DFT results

Heusler Cu2TiAl, (331) face
functional: DFT (r2SCAN)
work function: 4.09 eV

Pr2Th3 [R-3m], (0001) surface
functional: r2SCAN+rVV10
work function: 3.53 eV

Th3In2C [P4132], (111) surface
functional: DFT (r2SCAN)
work function: 3.17 eV

GeAsTe [C2/m], (100) surface
functional: r2SCAN+rVV10
work function: 4.20 eV

La2GaP [Cmcm], (101) surface
functional: DFT (r2SCAN)
work function: 3.01 eV

BiSc2O2 [I4/mmm], (001) face
functional: r2SCAN+rVV10
work function: 5.36 eV

Fe3Ga4 [C2/m], (110) face
functional: DFT (r2SCAN)
work function: 4.48 eV

TaTc [Pm-3m], (100) surface
functional: DFT (r2SCAN)
work function: 3.12 eV

hexagonal close-packed palladium, (20-21) face
functional: DFT (r2SCAN)
work function: 5.07 eV
experiment: Pd (Fm-3m): work function = 4.99 eV (Richardson value, thermionic emission)

TiW [Cmmm], (010) surface
functional: DFT (r2SCAN)
work function: 4.38 eV

Nd2IrAg [P21/m], (001) face
functional: DFT-PBEsol
work function: 2.56 eV

LaPd5 [P6/mmm], (30-31) surface
functional: DFT (r2SCAN)
work function: 4.08 eV

PmMg [Pm-3m], (110) face
functional: DFT (r2SCAN)
work function: 3.49 eV

Y2MgS3 [P-3m1], (10-12) face
functional: DFT (r2SCAN)
work function: 2.13 eV

Zr5Al3 [I4/mcm], (112) face
functional: DFT (r2SCAN)
work function: 3.85 eV
experiment: Zr5Al3 (phase not stated): work function = 3 eV (1550 K, approximate)

BaMg5Al2 [Immm], (010) face
functional: DFT (r2SCAN)
work function: 3.31 eV